Computed values

Hf₄NiPd intermetallic (space group P4/mcc) | r2SCAN | ε″ (interband, 0.5 eV): 121 | ε″ (interband, 0.75 eV): 92 | ε″ (interband, 1 eV): 60 | ε″ (interband, 1.25 eV): 43 | ε″ (interband, 1.5 eV): 32 | ε″ (interband, 2 eV): 19
MnSbF₂ (space group R3̄m) | r2SCAN+U+rVV10 | ε″ (interband, 3 eV): 1.5 | ε″ (interband, 5 eV): 1.6
La2RhIr3Si4 (space group P-4m2) | r2SCAN | ε″ (interband, 0.5 eV): 37 | ε″ (interband, 0.75 eV): 32 | ε″ (interband, 1 eV): 45 | ε″ (interband, 1.25 eV): 33 | ε″ (interband, 1.5 eV): 28 | ε″ (interband, 2 eV): 15
Sc₄GeBiSe₂ (space group P2/m) | r2SCAN | ε″ (interband, 0.5 eV): 2.1 | ε″ (interband, 0.75 eV): 4.6 | ε″ (interband, 1 eV): 8.1 | ε″ (interband, 1.25 eV): 11 | ε″ (interband, 1.5 eV): 13 | ε″ (interband, 2 eV): 14
Y₃Mg₃Ni₂ intermetallic (space group C2/m) | r2SCAN | ε″ (interband, 0.5 eV): 77 | ε″ (interband, 0.75 eV): 45 | ε″ (interband, 1 eV): 28 | ε″ (interband, 1.25 eV): 21 | ε″ (interband, 1.5 eV): 18 | ε″ (interband, 2 eV): 16
Ca₃Ag₂Al intermetallic (space group P4/mmm) | r2SCAN | ε″ (interband, 3 eV): 7.5 | ε″ (interband, 5 eV): 3.1
ScZnSn intermetallic (space group P6₃/mmc) | r2SCAN | ε″ (interband, 0.5 eV): 33 | ε″ (interband, 0.75 eV): 31 | ε″ (interband, 1 eV): 40 | ε″ (interband, 1.25 eV): 36 | ε″ (interband, 1.5 eV): 29 | ε″ (interband, 2 eV): 19
NbRuGa intermetallic (space group P6̄2m) | r2SCAN | ε″ (interband, 3 eV): 23 | ε″ (interband, 5 eV): 12